CdMg3Zn4Se8 (P3m1)
functional: GGA-PBEsol
remark: doubtful
average ε_∞: 6.364
long-wavelength refractive index n_∞ averaged over polarisation directions: 2.523

SrAu2Se2 (C2/c)
functional: GGA-PBEsol
remark: doubtful
average ε_∞: 12.28
long-wavelength refractive index n_∞ averaged over polarisation directions: 3.504

KBaHgBi (F-43m)
functional: GGA-PBEsol
remark: doubtful
average ε_∞: 20.61
long-wavelength refractive index n_∞ averaged over polarisation directions: 4.540

GaNbF8 (Cmmm)
functional: N12
average ε_∞: 2.433
long-wavelength refractive index n_∞ averaged over polarisation directions: 1.560

Mn4Si7 (P-4c2), -1.6% uniaxial strain along [001]
functional: r²SCAN
remark: doubtful
average ε_∞: 24.55
long-wavelength refractive index n_∞ averaged over polarisation directions: 4.955

Ga2AlPAs2 (Imm2), ε_biax = -3% in the (010) plane, all other strains zero
functional: GGA-PBEsol
remark: doubtful
average ε_∞: 10.91
long-wavelength refractive index n_∞ averaged over polarisation directions: 3.303

zincite (zinc oxide)
functional: GGA-PBEsol
remark: doubtful
average ε_∞: 5.714
long-wavelength refractive index n_∞ averaged over polarisation directions: 2.390
experiment: electronic permittivity 3.7, refractive index 2.013 (zincite, at 589 nm)

BaAlGeH (P3m1)
functional: GGA-PBEsol
remark: doubtful
average ε_∞: 15.37
long-wavelength refractive index n_∞ averaged over polarisation directions: 3.921